Calculated properties

When SrMgPd2 (R-3m) is calculated with PBEsol, the formation energy from the elements is -0.5 eV per atom.
When AlBrI2 (Cm) is calculated with HSE06+D3, the lattice parameter a is 14.24 Å, the b lattice parameter is 4.081 Å, the cell length c is 6.207 Å, the calculated density is 3.663 g/cm^3, the mean nearest-neighbor separation is 2.407 Å and the cell angle beta (conventional cell) is 115.0 °.
When Zr2PdIn (P4/mmm) is calculated with N12, the density of states within about 0.2 eV of the Fermi energy is 0.838 states/eV per atom and the mean magnitude of the group velocity on the Fermi surface is 3.604 10⁵ m/s.
When ScAl3N4 (Amm2) (+2% biaxial strain in the (010) plane, other dimensions held) is calculated with GW (G0W0 from HSE06), the calculated E_g (direct) is 4.794 eV.